First-principles data

- Ru(CH2CHCH2)2(cod) adsorbed on Ru(0001) precovered with 7.5 NH per nm², 1.59 nm² cell, cod: 1,5-cyclooctadiene: rev-vdW-DF2 (remark: the layer has a lower arrangement that the search missed) net Bader charge of the adsorbate -0.05 e, adsorption-induced work function change 0.04 eV, maximum harmonic vibrational wavenumber of the adsorbate 3118 1/cm